Calculated properties

With r2SCAN on r2SCAN+rVV10 geometries, we obtain for a 180° domain wall on the (010) plane of Pca2_1 Hf0.125Zr0.875O2 (tetragonal pattern in antiphase across the wall, in-register polar layers, local Pbca (space group 61) arrangement, 168-site random-alloy model, one configuration only) (remark: not checked against measurements) a domain wall energy of -14 mJ/m².

Calculations on the N_P-Mg_In complex in zinc-blende InP (F-43m, no. 216) (charge -1, atom: In with 1 N at 2.23 Å and 3 P at 2.59 to 2.60 Å, 2.2 Å from the defect) with r2SCAN ΔSCF (remark: such values missed their lab check, which had only other elements; one k-point can split like atoms by about 0.3 eV) yield an In 3d core-level binding energy shift from the defect-free crystal of -0.13 eV, an initial-state term of ΔEB(In 3d) (defective minus perfect crystal) of -0.23 eV and a final-state contribution to the In 3d core-level shift relative to the perfect crystal of 0.10 eV.

Calculations on Vac_Zn in zinc-blende ZnSe (spin magnetic moments of 1 and 0 μB in charge states +1 and 0, respectively) with r2SCAN (remark: the same atoms are lower as another defect; the spin is unsure; one charge would lose its carrier to a band; depends on the cell's size; such energies were too low in their lab check) yield a vertical PL energy, conduction band electron captured by the defect at q = +1 of 1.80 eV and a vertical hole photoionization energy of the defect in charge state +1 of 0.07 eV.

Calculations on the formation of solid tungsten from W(C6H6)2(g) and 6 H2(g) with release of 6 C2H4(g) with CCSD(T) with measured sublimation enthalpies yield an enthalpy change of the reaction at 298 K of -0.84 eV.

Calculations on interstitial Mo in Zn4SeS3 (P-43m) (an ordered alloy) with r2SCAN (remark: the spin is unsure; a lower state may be missing) yield an unpaired electron number in the q = +3 state of 3, an unpaired electron number in the q = +2 state of 2, an unpaired electron number in the q = +1 state of 1, an unpaired electron number in the q = 0 state of 0.0, an unpaired electron number in the q = -1 state of 3 and a Mo site-projected magnetic moment inside the PAW augmentation sphere, defect charge +3 of 2.37 Bohr magnetons.

With PBEsol at r2SCAN's lattice, we obtain for B on Si's site in Si2N2O (Cmc21) (charge +1, C1 symmetry) a B–O bond length at the defect of 1.456 angstrom.

With r2SCAN on HSE06 geometries, we obtain for a vacancy of Al next to interstitial H in theta-Al2O3 (C2/m) (charge +1, spin 3/2, on the Al site with 4 O at a mean 1.77 Å, about Cs symmetry, nucleus: O with 3 Al at 1.80 to 1.94 Å, 4.76 Å from the atom with the most spin, mean of 2 alike) (remark: in a test radical the isotropic part was over 25% off the all-electron value) a ¹⁷O isotropic hyperfine coupling constant of -20.1 MHz and an electron–nuclear dipolar coupling constant T for ¹⁷O (A∥ = A_iso + 2T) of -23.6 MHz.

Calculations on Be_Sb in stibnite Sb2S3 (Pnma, no. 62) (Wyckoff position 4c, coordinated by 6 S at an average distance of 2.84 Å, most favourable growth conditions, Δμ_Be = -2.47 eV and Δμ_Sb = -0.8 eV relative to the elemental phases) with r2SCAN+rVV10 with HSE06 band edges (remark: not checked against measurements) yield a formation energy (charge +1, Fermi level at VBM) of 0.54 eV, a formation energy (charge -1, Fermi level at VBM) of 1.85 eV and a formation energy with the Fermi level at midgap of 0.94 eV.

Calculations on the reaction CH3CH2OH* → CH2CH2OH* + H* on Ru(0001) precovered with 1.3 dmbd per nm² (1.59 nm² cell, dmbd: 2,3-dimethylbutadiene) with RPBE//rev-vdW-DF2 (remark: any barrier to entering the layer is left out) yield a saddle-point energy with respect to the gaseous reactant of 1.07 eV.

With r2SCAN+rVV10, we obtain for initially bare Si(111), with adatoms and rest atoms (2×2), after adsorbing 11.7 I per nm² (1.53 nm² cell) (remark: a rebuilt layer, which a real surface needn't reach; from a provisional projection) a mean ICOHP in the starting surface of the silicon–silicon back bonds that remain intact, surface Si subsequently bonded to 1 added I of -5.23 eV and a mean ICOHP of remaining silicon–silicon back bonds after the modification at surface Si attached to 1 added I of -5.34 eV.

With ωB97M(2) with measured sublimation enthalpies, we obtain for the reaction CoCp(CO)2(g) + 1/2 CH3OH(g) → Co(s) + CpH(g) + 1/2 HCHO(g) + 2 CO(g) (remark: the same calculation in ωB97M-V missed its lab check) an enthalpy change of the reaction at 298 K of 3.46 eV.

Calculations on an F atom (bonded to Cl) of intact adsorbed ClF3 on clean m-ZrO2(-111) (coverage = 0.75/nm2) with r2SCAN+rVV10 (remark: at best metastable, as a reacted form is lower) yield a bond length d(F-Cl) of 1.74 angstrom and a height above the topmost non-hydrogen atom of the adsorbate-free surface of 3.1 angstrom.

With LC-ωPBE-D3(BJ)/SMD//B3LYP-D4, we obtain for the wet-etch step in which aqueous OH⁻ and N(CH3)4⁺ together break the Si-Ge bond of the SiGe model Si(OH)3-GeH3 (extra explicit H2O: 3, etchant: 1 mol/L, preassociated, mechanism: associative) (remark: this method missed its lab check) a Gibbs energy ΔG of the post-reactive complex relative to the reactants at infinite separation (25 °C) of -105.9 kJ mol⁻¹.

With a mean-field microkinetic model on RPBE//rev-vdW-DF2 (worse than guessing on published processes), we obtain for thermal ALD of RuAl on Al/Ru-terminated RuAl(110) from Ru(dmbd)(CO)3, then Al(C2H5)3 (doses: 10 Pa for 2 s then 100 Pa for 10 s, with 5 s purges, dmbd: 2,3-dimethylbutadiene) (remark: this model missed its lab check; the model has no sink for the precursor's carbon, so any that stays limits growth; no growth of RuAl, with solid C favoured; that may be false, as this functional puts deposition too far uphill; not yet steady) a net Al gain per ALD cycle at a substrate temperature of 300 °C of 0.00 atoms/nm² and a net Ru gain per ALD cycle at a substrate temperature of 300 °C of 0.00 atoms/nm².

With rev-vdW-DF2, we obtain for the reaction SiH2Cl2* → SiHCl2* + H* on Si-terminated tetragonal WSi2(112) precovered with 14.5 O per nm² (1.24 nm² cell) (remark: this method missed its lab check on clean surfaces' barriers; the surface itself rearranges; it may split as it lands; the layer has a lower arrangement that the search missed; the barrier may be too high, as the path starts above the reactants' lowest state; the layer rearranges into a higher form than its reference, and a lower one may exist; may include a further rebuilding of the surface) a forward activation barrier from the adsorbed reactant of 2.57 eV.

Calculations on an O atom (bonded to 3 Ga; 3.74 Å from the defect) at interstitial H (charge +1; as a hydroxyl; nearest metals Ga at 2.4 Å, In at 2.8 Å, Ga at 2.8 Å, In at 3.0 Å and Ga at 3.1 Å) in amorphous In-Ga oxide (In:Ga = 1:2) with r2SCAN (remark: such values missed their lab check; a learned potential made the glass) yield an electric quadrupole coupling constant C_Q of the O-17 nucleus of 6.04 MHz and an EFG tensor asymmetry of 0.24.

Calculations on a shorted capacitor of wurtzite Al0.67Sc0.33N (0001) between Ti-ended TiN(111) electrodes (8 cation planes thick, ordered alloy with zigzag chains of the rarer cation, rock-salt TiN strained to fit the film, abrupt single-domain model, with Sc in place of all the outermost cations at its top interface, at the bottom electrode) with LDA on r2SCAN+rVV10 geometries (remark: the same calculation in r2SCAN+rVV10 missed its lab check; the electrode is strained by up to 5.6%; carriers spilled into the film in r2SCAN+rVV10, so barriers and fields reflect a pinned band edge, not the interface; includes any change in the interface's bonding) yield a Φn(P away from electrode) − Φn(P toward electrode) of -1.20 eV.

With r2SCAN+rVV10, we obtain for the reaction Y-O + NH3 → Y-NH2 + H-O of one molecule with one Y-O bond in glassy Y2O3 (for one 2.19 Å Y–O bond chosen for its low-energy transition state, attacked Y coordinated by 6 O, leaving O by 3 Y, Y–O–Y angles 113° and 124° to that bond) (remark: barely checked against measurements; a learned potential made the glass; other bonds change too; probably about 0.2 eV too low, to judge by coupled cluster on molecules; the search is unsure in glasses with a metal; the attacked bond doesn't fully break) an activation barrier ΔE‡ referenced to the molecule's most stable precursor state at the bond of 0.25 eV.

With r2SCAN, we obtain for a vanadium-on-gallium substitution in monoclinic Ga2O3 (gallium site having 6 oxygen neighbours, mean distance 2.00 Å, excess of spin-up over spin-down worth 1 μB at charge +1 and 2 μB at charge 0) (remark: the host also self-traps holes; such values missed their lab check) a PL FWHM (0 K, hole capture, initial charge 0) of 0.54 eV.

With PBEsol on HSE06 geometries, we obtain for Ru_Ti in tetragonal SrTiO3 (charge +2, spin 1, about C1 symmetry, nucleus: Sr with 12 O at 2.65 to 2.86 Å, 3.4 Å from the atom with the most spin) (remark: some of the distortion may be the host's own; the isotropic part lacks core polarization) an isotropic HFC of ⁸⁷Sr of -1.15 MHz and a b(⁸⁷Sr) (hyperfine convention A∥ = a + 2b) of -0.23 MHz.

Calculations on AlH(N(CH3)2) adsorbed on Al-terminated D023-ZrAl3(110) with optB88-vdW//rev-vdW-DF2 (remark: the same calculation in rev-vdW-DF2 missed its lab check) yield a formation energy taking Al(s), CH4(g), NH3(g) and H2(g) as the reference states of 0.11 eV.

With r2SCAN+rVV10, we obtain for a freestanding Hf0.5Zr0.5O2 membrane with (112) faces and 8 cation layers, derived from the tetragonal P42/nmc polymorph (cations ordered in alternating Hf and Zr planes, 1 NH3 added to each face of the 37 Å² surface cell, Miller indices for a 3.6 × 3.6 × 5.2 Å cell) (remark: not checked against measurements; it may have no barrier to the lower form; sensitive to the arrangement of H; only metastable; the k-mesh can miss a band edge) an ionization energy of the surface with the higher vacuum level of 5.98 eV, a lower of the two faces' vacuum levels minus the valence band edge energy of 5.85 eV, an electron affinity (EA) at the higher-vacuum-level face of 2.44 eV, a lower-vacuum-level-side electron affinity of 2.31 eV and a computed band gap (counting any surface states) of 3.54 eV.

Calculations on Be migration by the vacancy mechanism in OsAl (Pm-3m) (on Os's site, paired with a vacancy of Os) with PBEsol on r2SCAN geometries (remark: not checked against measurements) yield an impurity–vacancy binding energy (positive if attractive) of 0.30 eV.

Calculations on a Zn atom (bonded to 4 O; 2.29 Å from the defect) at interstitial H (charge +1; as a hydroxyl; nearest metals Zn at 2.3 Å, Zn at 2.4 Å, Ga at 2.5 Å, Zn at 2.8 Å and Zn at 3.0 Å) in amorphous Ga-Zn oxide (Ga:Zn = 1:2) with HSE06 on r2SCAN geometries (remark: such values missed their lab check; a learned potential made the glass) yield a ⁶⁷Zn NQCC (C_Q) of -19.0 MHz.